{"compound": "Ge-substituted wurtzite GaN (cation-site fraction 18.8%) with compensating cation vacancies (cation-site fraction 6.25%)", "system": "zero stress, single Ga36Ge9N48 SQS, monodomain state", "method": "DFT (PBEsol)", "remark": "not checked against measurements", "piezoelectric coefficient e33 [C/m2]": 0.75, "piezoelectric coefficient e31 [C/m2]": -0.42, "piezoelectric coefficient e15 [C/m2]": -0.29, "e31,f [C/m2]": -0.60}
{"compound": "amorphous In-Zn oxide (In:Zn = 1:1)", "system": "In atom (bonded to 6 O at 2.11 to 2.23 Å), defect-free, quenched sample 3", "method": "r²SCAN with semicore states", "remark": "such values missed their lab check, which had only other elements; a learned potential made the glass; the sign means little, as η is near 1", "indium-115 quadrupolar coupling C_Q [MHz]": -140}
{"compound": "Ru", "space_group": "#194", "system": "Ru-site As at the energy barrier top for 1/3[1-100] shear on (0001)", "method": "r2SCAN meta-GGA", "Q_Bader(As), site nearest the fault plane [e]": -0.19, "dNN(As), site closest to fault plane [Å]": 2.621, "Bader charge on As in the bulk-like region far from the fault [e]": -0.16, "nearest-neighbor distance of As far from the fault [Å]": 2.661, "ΔV_rel at a site remote from the fault plane [Å^3]": 1.2}
{"compound": "bcc Mo bicrystal with interstitial O at its Σ3 (111)[1-10] symmetric tilt boundary", "system": "one O atom per 0.17 nm² of GB area, tension normal to the GB at 0 K, lateral lattice parameters fixed, 30-site bicrystal, minimum width 4.5 Å, GB spacing 14 Å", "method": "RPBE", "remark": "not checked against measurements; usually a few % past an instability", "ideal tensile strength (maximum normal stress) [GPa]": 17.5}
{"compound": "reaction SiCl2SiCl3* → SiCl3* + SiCl2* on Si-terminated IrSi(011) (axes b < a < c)", "method": "harmonic transition-state theory on optB88-vdW//rev-vdW-DF2", "remark": "the same calculation in rev-vdW-DF2 missed its lab check on barriers; the barrier may be too low, as DFT didn't follow the whole path", "log₁₀ of the forward rate constant kf (s⁻¹) at 200 °C": 9.5, "log₁₀ of the forward rate constant kf (s⁻¹) at 300 °C": 10.1, "log₁₀ of the forward rate constant kf (s⁻¹) at 400 °C": 10.5, "log10 kb (s⁻¹ per site, unit coverages) at 300 °C": -1.6}
{"compound": "bond scission of adsorbed CH3N(CH)CH2CN(CH3)CH3 that gives CH3N(C)CH2CN(CH3)CH3* and H* on nickel (111)", "method": "optB88-vdW//rev-vdW-DF2", "remark": "not checked against measurements", "energy of reaction with all species adsorbed separately [eV]": -0.46}
{"compound": "gaseous ZnCl(NiPr2)⁻", "system": "doublet, anion of: chloro(diisopropylamido)zinc", "method": "ωB97X-D3(BJ)", "r(Zn-Cl) [Å]": 2.313, "r(Zn-N) [Å]": 1.941, "Cl–Zn–N angle [degrees]": 117}
{"compound": "TiAl3", "space_group": "I4/mmm", "system": "Fe migration by the vacancy mechanism, on Al's site, paired with a vacancy of Al", "method": "PBEsol on r²SCAN geometries", "remark": "not checked against measurements; an upper bound; activation energies built on it missed their lab check", "in-plane migration barrier, (001) plane [eV]": 0.88, "upper bound on the migration barrier for three-dimensional diffusion [eV]": 1.27, "highest saddle-point energy for solute jumps, relative to the most stable solute–vacancy pair [eV]": 0.88}